formula, space group, system, theory, remark, result
Ba2HfO4, I4/mmm, "(001) surface, film thickness 20.0 Å", revTPSS, doubtful: it includes the strain energy of another functional's geometry, surface energy σ 0.50 J/m^2
Co3Fe2Pt, P4/mmm, "V_Pt^{0}, supercell of 24 atoms", DFT-PBEsol, -, electronic DOS in a window of about ±0.4 eV centered on the Fermi energy 0.870 states/eV per atom; spin polarization near the Fermi level -52.41 %; cell spin magnetic moment 43.45 μ_B; largest on-site spin moment 2.813 μ_B
Se8V3W, Cm, -, r²SCAN+D3(BJ), doubtful: it includes the strain energy of another functional's geometry, formation energy per atom -0.77 eV atom⁻¹
tetragonal BaO2, I4/mmm, "Si substituting for O, 1 in 16", DFT-HSE06, -, calculated energy separation between the highest filled and lowest empty states 1.564 eV; cell spin magnetic moment 2 μ_B; largest on-site spin moment 0.181 μ_B
Ca4LaSTe7Y3, P1, near pair, r²SCAN+SOC, doubtful: it includes the strain energy of another functional's geometry, E(pair) − E(isolated defects) -0.139 eV
CrTa5, Cmmm, "(010) surface, film thickness 13.6 Å", DFT-HSE06, -, electronic DOS in a window of about ±0.2 eV centered on the Fermi energy 0.936 states/eV per atom
S2SnSr, P21/m, "(010) surface, film thickness 8.3 Å", DFT-HSE06, -, calculated band-gap energy 1.86 eV
Sn5Sr, Immm, "(010) surface, film thickness 6.9 Å", DFT (LDA), doubtful, electronic DOS in a window of about ±0.2 eV centered on the Fermi energy 0.571 states/eV per atom
Bi5SbSe3Te6, -, "V_Te^{0} (site 5 of 6) in a sheet, 30-atom cell, μ_i = μ_i(pure element)", SevenNet-l3i5 (machine-learned potential), -, energy of formation 1.09 eV
Cs2S4SrZn2, C2/m, -, optB88-vdW, -, calculated E_g^dir 2.193 eV
In2Mg4N, I41/amd, "(110) surface, film thickness 7.7 Å", DFT-r2SCAN, doubtful, electronic DOS in a window of about ±0.2 eV centered on the Fermi energy 0.386 states/eV per atom
Mg3Y3CuSi2, P-62m, "(10-10) surface, 6.2 Å film", DFT-r2SCAN, -, workfunction 3.06 eV
AuPdSi2Sr, I-4m2, "(100) surface, film thickness 8.7 Å", DFT-HSE06, -, workfunction 3.94 eV
1T-titanium(IV) sulfide, -, "La_Ti, substituted fraction x = 1/9", MACE-MPA-0+D3(BJ) (machine-learned potential), -, substitution energy 0.30 eV
Ca3Ga2Pt4, C2/m, "(010) surface, film thickness 6.4 Å", DFT-r2SCAN, -, surface energy σ 1.13 J/m^2
HfS8Sn2Zr, P2/m, -, r²SCAN+D3(BJ), -, mean bond length at the Sn site for 6-fold coordination 2.570 Å
CaLa2Pt2, P4/mbm, "(100) surface, film thickness 11.9 Å", vdW-DF-cx, -, workfunction 2.93 eV
Ti3AlO, Cmcm, "(110) surface, 11.6 Å film", DFT-PBEsol, -, surface energy σ 2.31 J/m^2
B2 BeCu, -, "Si_Be, substituted fraction x = 1/16", DFT-r2SCAN, -, cell parameter a 2.688 Å; average of the 8 shortest interatomic distances from the doping site 2.373 Å; relative change in volume per atom 1.553 %
PtS9SeSn4, Cm, -, r²SCAN+D3(BJ), -, calculated band-gap energy 1.60 eV
epsilon-InSe, P-6m2, "Re substituting for In (site 1 of 2), 25% Re", SCAN+rVV10, doubtful, cell spin magnetic moment 0.361 μ_B; largest on-site spin moment 0.293 μ_B
P2SbSr4, I-42d, "V_P^{0}, supercell of 28 atoms", DFT-r2SCAN, -, electronic DOS in a window of about ±0.4 eV centered on the Fermi energy 0.463 states/eV per atom
ordered AlP0.75As0.25, P3m1, -, DFT-r2SCAN, -, m_h* (harmonic average over directions) 0.395 mₑ
ordered BaSe1.5S0.5, P1, "As_Se (site 2 of 3), substituted fraction x = 1/18", r²SCAN+D4, -, calculated max. energy gap near E_F 0.582 eV; calculated energy separation between the highest filled and lowest empty states 0.582 eV